{"compound": "BaPb₂Ti₃O₉", "space_group": "Cmmm, no. 65", "method": "DFT (PBEsol)", "remark": "doubtful", "electron effective mass m* [m₀]": 0.62}
{"compound": "Li₄NCl", "space_group": "R3̄m, no. 166", "system": "biaxially strained by -3% in the (0001) plane", "method": "DFT (PBE)", "electron effective mass m* [m₀]": 0.49}
{"compound": "MgZn₄S₄Se", "space_group": "R3m, no. 160", "system": "-0.75% strain applied along the [11̄00] axis", "method": "DFT (PBEsol)", "electron effective mass m* [m₀]": 0.16}
{"compound": "Ge2SSe", "space_group": "P21/m", "system": "-2.4% uniaxial strain along [100], other dimensions held", "method": "DFT (PBEsol)", "electron effective mass m* [m₀]": 0.21}